Calculated properties

Y<sub>4</sub>PdAu<sub>2</sub>Zn (R-3m) was studied in DFT (PBEsol), where its average volume per atom equals 22 Å3/atom. AgPbSeF (P4/nmm) was studied in DFT (PBEsol), where its directional harmonic mean hole mass ⟨1/m<sub>h</sub>*⟩⁻¹ equals 0.510 m₀. Within r2SCAN+rVV10, MnNiZn<sub>6</sub> (I4/mmm) (remark: doubtful: it includes the strain energy of another functional's geometry) is found to have a ΔE<sub>f</sub> of -0.1 eV per atom. Within DFT (PBEsol), Cs<sub>2</sub>CuAuCl<sub>6</sub> (I4/mmm) (remark: doubtful) is found to have a m<sub>e</sub>* of 0.22 m₀. Within PET-OMAD-S (machine-learned potential), MoRu<sub>4</sub>Al<sub>3</sub> (P4/mmm) is found to have a ΔE<sub>f</sub> of -0.6 eV per atom. Within MS-PBEl, La<sub>3</sub>Cr<sub>2</sub>N<sub>6</sub> (I4/mmm) (nonmagnetic calculation) is found to have a density of states within about 0.4 eV of the Fermi energy of 0.658 states/eV per atom. In<sub>2</sub>TeS (Ima2) (-1.2% (001) biaxial strain) was studied in hybrid DFT (HSE06), where its calculated electronic band gap equals 0.3 eV. Ba2Sr2Se3Te (Pmmm) (+2% biaxial strain in the (001) plane) was studied in DFT (PBEsol), where its average volume per atom equals 35 Å3/atom.